With r²SCAN+rVV10, we obtain for PbTe2 (I4/mcm) a volume per atom of 33.0 Å³ per atom.
With r²SCAN+rVV10, we obtain for CaBi4O9 (Cmc21) a volume per atom of 14.2 Å³ per atom.
Calculations on ordered Mg0.2Zn0.8Se (I-4) (temperature: 600, bands: hse06, carriers: electrons, doping: 19) with phonons at Γ and the response to a field (r²SCAN+rVV10) yield a zero-frequency dielectric constant ε(0) given to AMSET of 8.7 and an effective energy of the polar optical phonons of 33 meV.
Calculations on ordered ScSe0.75S0.25 (Cmmm) with GGA-PBEsol yield an Allen–Dynes logarithmic average frequency of 16.8 meV, an intrinsic London penetration depth of 63 nm, a superconducting coherence length in the clean limit of 457 nm, a superconducting gap anisotropy on the Fermi surface of 77 % and a λ⟨ω²⟩ of 190 meV².